Computed values

Q: What does r2SCAN on r2SCAN+rVV10 geometries give for a surface Al atom (bonded to 5 O, and to Cl of the adsorbate; level with the adsorbate-free surface's top heavy atom) beside reacted SiMe3Cl (split into C3H9Si (on O) and Cl (on Al)) on clean α-Al₂O₃(11̄02) (adsorbate coverage of 0.82 per nm²) (remark: other products may be lower)?
A: The Bader charge of Al (ground state) is 2.49 e and the Bader charge of Al (with the core hole, counting its charge) is 2.85 e.